F13 Ti2 [No. 2] was studied in r2SCAN+rVV10, where its nearest-neighbour spacing d(F–F) equals 1.38 Å and its nearest-neighbour Ti–F distance equals 1.75 Å.